formula	symmetry	method	remark	magnetic moment [μB/atom]
BeS	R3m	HSE06+D3	-	0.00
trisodium niobate (Na3NbO4)	C2/m	DFT (r2SCAN)	-	0.00
BeGe3HfSeZr	P4/nmm	DFT (r2SCAN)	-	0.00
PbCdO2	C2/c	DFT (r2SCAN)	-	0.00
half-Heusler TiIrSb	F-43m	r2SCAN+rVV10	-	0.00
tungstic oxide (WO3)	R3c	r2SCAN+U	-	0.00
C4INi2Y3	Amm2	DFT (r2SCAN)	-	0.00
AlO36Ti17	I-4m2	r2SCAN+U	the magnetic order is undecided	0.02